Simulation summary

r2SCAN+rVV10 run on polar orthorhombic (Pca21) Hf₀.₂₅Zr₀.₇₅O₂ with Al on 12.5% of the cation sites and compensating vacancies on 3.12% of the O sites, fully relaxed, one Zr₂₁Hf₇Al₄O₆₂ special quasirandom structure (SQS), single-domain, x_1 along the long axis and x_3 along P, with P referenced to fluorite (remark: not checked against measurements; a more distorted form of the stress-free polar phase is lower) finished: C11 = 274 GPa, C22 = 351 GPa, C33 = 317 GPa, C23 = 103 GPa, C13 = 63 GPa, C12 = 110 GPa
hybrid DFT (HSE06) run on cation-codoped polar orthorhombic Hf₀.₅Zr₀.₅O₂ containing Ga (3.12% of cation sites) and P (3.12% of cation sites), fully relaxed, one Hf₁₅Zr₁₅GaPO₆₄ special quasirandom structure (SQS), single-domain, x_1 along the long axis and x_3 along P, with P referenced to fluorite (remark: not checked against measurements) finished: C11 = 283 GPa, C22 = 366 GPa, C33 = 371 GPa, C23 = 127 GPa, C13 = 86 GPa, C12 = 107 GPa